Simulation summary

At the rev-vdW-DF2 level, Si2* on Rh(211) (remark: an adsorbate's atoms are at most weakly bonded to each other) shows a smallest bond length between Si of the adsorbate and Rh of the surface of 2.35 Å and a Si-Si bond length of the adsorbed species of 2.91 Å.

According to rev-vdW-DF2, SiH3SiH2SiH2 adsorbed on Si-terminated MnP-type RhSi(011) (axes b < a < c) has a smallest bond length between Si of the adsorbate and Rh of the surface of 2.33 Å, a shortest silicon-silicon bond from adsorbate to surface of 2.51 Å, a smallest bond length between H of the adsorbate and Si of the surface of 1.70 Å, a smallest bond length between H of the adsorbate and Rh of the surface of 1.67 Å, a longest Si-H bond length in the adsorbate of 1.80 Å and a max. Si-Si bond length (adsorbate) of 2.65 Å.